Crystal  Space group  Case  Method  Result  measured
ceria (CeO$_{2}$)  -  -  r2SCAN  bulk elastic modulus 192 GPa  bulk modulus = 220 GPa (fluorite)
Sr3Mg4Ge4  Immm  -  r²SCAN+rVV10  bulk elastic modulus 50 GPa  -
tetragonal intermetallic Mn$_{4}$Fe$_{2}$Ga$_{3}$  I4/mmm  double counting: fixed, bands: r2scan, kelvin: 600  r²SCAN+DMFT at 600 K with a fixed double counting  relative change in ρ at one-tenth of the assumed scattering rate 1 %; paramagnetic PF (DMFT, 600 K) 0.1 μW/(cm K²); κ$_{e}$ (DMFT, 600 K) 8.92 W/m-K  -
Ni2GeO4  Fd-3m  -  harmonic phonons (r²SCAN+U, with PBEsol+U's Born charges)  lowest q = 0 optical phonon wavenumber at the r2SCAN+U level (negative for an unstable mode) 167 1/cm; ω$_{max}$(Γ) (r2SCAN+U, no LO-TO splitting) 755 1/cm; min ω$_{ph}$(q) over cell-doubling q (r2SCAN+U, < 0 if imaginary) 120 1/cm; imaginary soft-mode frequency from r2SCAN with a Hubbard U correction (most negative value, 0 if none) 0 1/cm; highest lattice vibrational frequency from r2SCAN with a Hubbard U correction 770 1/cm; r²SCAN+U mean phonon frequency ⟨ω⟩ 386 1/cm  -